DFT results

According to RPBE, manganese at the coincidence-lattice interface between Ru(0001) and the Ta-terminated (0001) face of WC-type TaN (solute coverage 1 atom per 1.01 nm², 16:13 coincidence cell, 13.9° rotation, TaN strained 2.2% and 2.2%) (remark: the same calculation in r2SCAN missed its lab check; an idealized interface, with no sites tried inside the TaN; the conductor would break within itself first) has a Rice-Wang change in the work of separation per solute atom (negative if embrittling) (solute on the TaN fracture surface) of 0.11 eV. According to DFT-PBEsol, F at the Σ13 (510)[001] symmetric tilt grain boundary in bcc Mo (one impurity atom per 0.76 nm²) (remark: only its sign in r2SCAN was checked against measurements) has a Rice-Wang change in the work of separation per solute atom (negative if embrittling) (solute at its most stable site on either fracture surface) of -2.88 eV. According to DFT-PBEsol, interstitial B at the coincidence interface of tetragonal WSi2(110) with Si-terminated 3C-SiC(111) (one solute atom per 0.71 nm², matched at 4:9 surface cells, rotated by 0.2°, SiC strained by -1.7% and -2.5%) (remark: the same calculation in r2SCAN missed its lab check; an idealized interface, with no sites tried inside the SiC) has a Rice-Wang change in the work of separation per solute atom (negative if embrittling) (solute on the WSi2 fracture surface) of -0.13 eV. At the DFT-r2SCAN level, Cu at the coincidence-site-lattice interface Rh(111)/bcc Ta(110) (solute coverage 1 atom per 0.75 nm², 6:5 coincidence cell, 19.5° rotation, Ta strained -0.4% and -2.4%) (remark: this method missed its lab check; an idealized interface, with no sites tried inside the Ta; the host has moments that may be an artifact; the conductor would break within itself first) shows a Rice-Wang change in the work of separation per solute atom (negative if embrittling) (solute on the Rh fracture surface) of -0.19 eV and a change in the work of separation per area (solute on the Rh fracture surface) of -0.04 J/m². According to DFT-r2SCAN, interstitial O at the coincidence interface of tetragonal MoSi2(110) with Ti-terminated TiN(111) (one solute atom per 0.71 nm², matched at 4:9 surface cells, rotated by 0.1°, TiN strained by 0.9% and 0.6%) (remark: this method missed its lab check; an idealized interface, with no sites tried inside the TiN; the conductor would break within itself first) has a Rice-Wang change in the work of separation per solute atom (negative if embrittling) (solute on the TiN fracture surface) of -2.95 eV and a change in the work of separation per area (solute on the TiN fracture surface) of -0.67 J/m². At the DFT-r2SCAN level, Cu at the (10-13)[1-210] symmetric tilt grain boundary of hcp Ru (one impurity atom per 0.67 nm²) (remark: only its sign was checked against measurements; the host has moments that may be an artifact) shows a Rice-Wang change in the work of separation per solute atom (negative if embrittling) (solute at its most stable site on either fracture surface) of -0.72 eV and a change in the work of separation per area (solute at its most stable site on either fracture surface) of -0.17 J/m². According to RPBE, interstitial O in the Σ9 (221)[1-10] symmetric tilt GB of CsCl-structure NiAl (one impurity atom per 0.74 nm²) (remark: not checked against measurements; the cut leaves faces that lie above the crystal's plain ones) has a Rice-Wang change in the work of separation per solute atom (negative if embrittling) (solute at its most stable site on either fracture surface) of -1.00 eV. At the RPBE level, substitutional Cu on the Al site at the Σ3 (111)[1-10] symmetric tilt grain boundary of CsCl-type IrAl (one impurity atom per 0.62 nm²) (remark: not checked against measurements; the fracture surfaces are metastable) shows a Rice-Wang change in the work of separation per solute atom (negative if embrittling) (solute left where the cleavage finds it) of 0.15 eV. At the RPBE level, Cl substituting for Cu at the coincidence interface of Al-terminated θ-CuAl2(001) with Ti(0001) (one solute atom per 1.08 nm², matched at 3:15 surface cells, rotated by 15°, Ti strained by 0.1% and -3.6%) (remark: the same calculation in r2SCAN missed its lab check; an idealized interface, with no sites tried inside the Ti; the partner has distorted; the interface was relaxed in a higher electronic state; the conductor would break within itself first) shows a Rice-Wang change in the work of separation per solute atom (negative if embrittling) (solute on the CuAl2 fracture surface) of -0.75 eV. At the DFT-PBEsol level, C substituting for Si at the coincidence interface of tetragonal MoSi2(110) with β-Si3N4(0001) (solute coverage 1 atom per 0.53 nm², 3:1 coincidence cell, 29.9° rotation, Si3N4 strained 3.1% and 2.8%) (remark: the same calculation in r2SCAN missed its lab check; an idealized interface, with no sites tried inside the Si3N4; the fracture surfaces are metastable) shows a Rice-Wang change in the work of separation per solute atom (negative if embrittling) (solute on the MoSi2 fracture surface) of 0.49 eV. At the DFT-r2SCAN level, P_Al at the Σ5 (310)[001] STGB of CsCl-type RhAl (one impurity atom per 0.84 nm²) (remark: not checked against measurements) shows a Rice-Wang change in the work of separation per solute atom (negative if embrittling) (solute at its most stable site on either fracture surface) of -1.17 eV, a change in the work of separation per area (solute at its most stable site on either fracture surface) of -0.22 J/m² and a free-surface segregation energy from a substitutional site in bulk RhAl (negative if bound) (solute at its most stable site on either fracture surface) of -2.83 eV. At the RPBE level, S solute atom at the Σ3 (111) symmetric tilt grain boundary about [1-10] in fcc Cu (one impurity atom per 0.66 nm²) (remark: only its sign in r2SCAN was checked against measurements) shows a Rice-Wang change in the work of separation per solute atom (negative if embrittling) (solute left where the cleavage finds it) of -1.29 eV. At the DFT-r2SCAN level, F at the coincidence interface of Ir(111) with Ti-terminated TiN(111) (one solute atom per 1.02 nm², matched at 16:13 surface cells, rotated by 13.9°, TiN strained by 0.8% and 0.8%) (remark: this method missed its lab check; an idealized interface, with no sites tried inside the TiN; the conductor would break within itself first) shows a Rice-Wang change in the work of separation per solute atom (negative if embrittling) (solute on the TiN fracture surface) of -4.31 eV and a change in the work of separation per area (solute on the TiN fracture surface) of -0.67 J/m². According to RPBE, Cl at the Cu(111)/Al-terminated wurtzite AlN(0001) coincidence interface (solute coverage 1 atom per 0.72 nm², 13:9 coincidence cell, 13.9° rotation, AlN strained -2.2% and -2.2%) (remark: the same calculation in r2SCAN missed its lab check; an idealized interface, with no sites tried inside the AlN; the conductor would break within itself first; includes a transfer of charge that parted faces wouldn't have) has a Rice-Wang change in the work of separation per solute atom (negative if embrittling) (solute on the AlN fracture surface) of -3.46 eV. According to DFT-r2SCAN, Cl at the Cu(111)/Ta-terminated rock-salt TaN(111) coincidence interface (solute coverage 1 atom per 0.72 nm², 13:9 coincidence cell, 13.9° rotation, TaN strained -2.3% and -2.3%) (remark: this method missed its lab check; an idealized interface, with no sites tried inside the TaN; the partner has distorted; the conductor would break within itself first) has a Rice-Wang change in the work of separation per solute atom (negative if embrittling) (solute on the Cu fracture surface) of -3.31 eV and a change in the work of separation per area (solute on the Cu fracture surface) of -0.74 J/m². According to RPBE, Ru substituting for Al at the Σ5 (310)[001] symmetric tilt grain boundary in L12 Al3Sc (one solute atom per 1.06 nm²) (remark: not checked against measurements) has a Rice-Wang change in the work of separation per solute atom (negative if embrittling) (solute at its most stable site on either fracture surface) of 0.78 eV. At the DFT-r2SCAN level, Sn_Al at the Σ5 (310)[001] STGB of CsCl-type RuAl (one impurity atom per 0.84 nm²) (remark: not checked against measurements) shows a Rice-Wang change in the work of separation per solute atom (negative if embrittling) (solute at its most stable site on either fracture surface) of -1.06 eV, a change in the work of separation per area (solute at its most stable site on either fracture surface) of -0.20 J/m² and a free-surface segregation energy from a substitutional site in bulk RuAl (negative if bound) (solute at its most stable site on either fracture surface) of -1.11 eV. At the DFT-r2SCAN level, Sb substitution for Si at the (101) TB of C54 TiSi2 (boundary solute density of one atom per 0.80 nm², a, b and c assigned from shortest to longest axis) (remark: not checked against measurements; the host has moments that may be an artifact) shows a Rice-Wang change in the work of separation per solute atom (negative if embrittling) (solute left where the cleavage finds it) of -1.91 eV, a change in the work of separation per area (solute left where the cleavage finds it) of -0.38 J/m² and a free-surface segregation energy from a substitutional site in bulk TiSi2 (negative if bound) (solute left where the cleavage finds it) of -1.60 eV. At the DFT-PBEsol level, C at the Σ5 (310)[001] symmetric tilt grain boundary in bcc Nb (one solute atom per 0.86 nm²) (remark: only its sign in r2SCAN was checked against measurements; the two sides sheared, so it depends on the coverage) shows a Rice-Wang change in the work of separation per solute atom (negative if embrittling) (solute at its most stable site on either fracture surface) of 0.96 eV. According to DFT-PBEsol, S substituting for Cu at the metastable Σ5 (310)[001] symmetric tilt grain boundary in θ-CuAl2 (one impurity atom per 0.91 nm²) (remark: not checked against measurements) has a Rice-Wang change in the work of separation per solute atom (negative if embrittling) (solute left where the cleavage finds it) of -0.82 eV. At the DFT-PBEsol level, S substituting for Co at the Σ5 (310)[001] symmetric tilt grain boundary in fluorite CoSi2 (one solute atom per 0.89 nm²) (remark: not checked against measurements; a lower, rearranged form isn't counted; the fracture surfaces are metastable) shows a Rice-Wang change in the work of separation per solute atom (negative if embrittling) (solute at its most stable site on either fracture surface) of -3.29 eV. At the DFT-PBEsol level, Cl at the Rh(111)/TaN(0001) coincidence interface with Ta-terminated WC-type TaN (solute coverage 1 atom per 1.00 nm², 16:13 coincidence cell, 13.9° rotation, TaN strained 1.5% and 1.5%) (remark: the same calculation in r2SCAN missed its lab check; an idealized interface, with no sites tried inside the TaN; the conductor would break within itself first) shows a Rice-Wang change in the work of separation per solute atom (negative if embrittling) (solute on the TaN fracture surface) of -5.88 eV. According to DFT-PBEsol, S replacing Ni at the (101) twin boundary in NiSi with the MnP structure (one impurity atom per 1.01 nm²) (remark: not checked against measurements; the fracture surfaces are metastable) has a Rice-Wang change in the work of separation per solute atom (negative if embrittling) (solute left where the cleavage finds it) of -2.35 eV. At the DFT-r2SCAN level, Sb replacing Si at the coincidence interface between Si-terminated CoSi2(111) and Si-terminated 3C-SiC(111) (solute coverage 1 atom per 1.10 nm², 9:13 coincidence cell, 13.9° rotation, SiC strained 1.5% and 1.5%) (remark: this method missed its lab check; an idealized interface, with no sites tried inside the SiC; includes a transfer of charge that parted faces wouldn't have) shows a Rice-Wang change in the work of separation per solute atom (negative if embrittling) (solute on the SiC fracture surface) of -1.88 eV and a change in the work of separation per area (solute on the SiC fracture surface) of -0.27 J/m². According to DFT-PBEsol, interstitial O at the coincidence interface of Al3Sc(111) with O-terminated α-quartz SiO2(0001) (solute coverage 1 atom per 0.87 nm², 3:4 coincidence cell, 30° rotation, SiO2 strained 1.7% and 1.7%) (remark: the same calculation in r2SCAN missed its lab check; an idealized interface, with no sites tried inside the SiO2; the partner has distorted; a lower structure may exist; the conductor would break within itself first; the fracture surfaces are metastable; the bare oxygen-rich face may have a lower form) has a Rice-Wang change in the work of separation per solute atom (negative if embrittling) (solute on the Al3Sc fracture surface) of 0.47 eV. At the RPBE level, C at the Ru(0001)/N-terminated wurtzite AlN(000-1) coincidence interface (solute coverage 1 atom per 0.76 nm², 4:3 coincidence cell, 30° rotation, AlN strained 0.5% and 0.5%) (remark: the same calculation in r2SCAN missed its lab check; an idealized interface, with no sites tried inside the AlN; includes a transfer of charge that parted faces wouldn't have) shows a Rice-Wang change in the work of separation per solute atom (negative if embrittling) (solute on the AlN fracture surface) of -2.28 eV. According to DFT-r2SCAN, Ti at the coincidence interface of Ru(0001) with Ti-terminated TiN(111) (one solute atom per 1.01 nm², matched at 16:13 surface cells, rotated by 13.9°, TiN strained by 0.3% and 0.3%) (remark: this method missed its lab check; an idealized interface, with no sites tried inside the TiN; the conductor would break within itself first) has a Rice-Wang change in the work of separation per solute atom (negative if embrittling) (solute on the TiN fracture surface) of 1.80 eV and a change in the work of separation per area (solute on the TiN fracture surface) of 0.28 J/m². According to DFT-PBEsol, W segregant at the coincidence interface between Cu(111) and β-Si3N4(0001) (solute coverage 1 atom per 0.50 nm², 9:1 coincidence cell, 0° rotation, Si3N4 strained -0.3% and -0.3%) (remark: the same calculation in r2SCAN missed its lab check; an idealized interface, with no sites tried inside the Si3N4; the conductor would break within itself first; the fracture surfaces are metastable; includes a transfer of charge that parted faces wouldn't have) has a Rice-Wang change in the work of separation per solute atom (negative if embrittling) (solute on the Si3N4 fracture surface) of 0.08 eV. At the RPBE level, Ti segregated to the coincidence interface between Mo(001) and TiN(001) (solute coverage 1 atom per 0.79 nm², 8:9 coincidence cell, 45° rotation, TiN strained -0.7% and -0.7%) (remark: the same calculation in r2SCAN missed its lab check; an idealized interface, with no sites tried inside the TiN) shows a Rice-Wang change in the work of separation per solute atom (negative if embrittling) (solute on the TiN fracture surface) of 3.50 eV. According to DFT-PBEsol, interstitial C at the coincidence interface of tetragonal MoSi2(110) with bcc Ta(110) (solute coverage 1 atom per 1.06 nm², 3:7 coincidence cell, 24.7° rotation, Ta strained 1.4% and -3.1%) (remark: the same calculation in r2SCAN missed its lab check; an idealized interface, with no sites tried inside the Ta; the conductor would break within itself first) has a Rice-Wang change in the work of separation per solute atom (negative if embrittling) (solute on the MoSi2 fracture surface) of 0.91 eV. At the RPBE level, interstitial C at the coincidence interface of B20 CoSi(001) with Ti(0001) (solute coverage 1 atom per 1.15 nm², 6:15 coincidence cell, 0° rotation, Ti strained 3.4% and -0.5%) (remark: the same calculation in r2SCAN missed its lab check; an idealized interface, with no sites tried inside the Ti; the partner has distorted; the interface was relaxed in a higher electronic state; a lower, rearranged form isn't counted; the conductor would break within itself first) shows a Rice-Wang change in the work of separation per solute atom (negative if embrittling) (solute on the Ti fracture surface) of 0.04 eV. According to DFT-PBEsol, S at the coincidence interface of Cu(111) with Ti-terminated TiN(111) (one solute atom per 0.66 nm², matched at 4:3 surface cells, rotated by 30°, TiN strained by -2.4% and -2.4%) (remark: the same calculation in r2SCAN missed its lab check; an idealized interface, with no sites tried inside the TiN; the conductor would break within itself first) has a Rice-Wang change in the work of separation per solute atom (negative if embrittling) (solute on the Cu fracture surface) of -0.87 eV.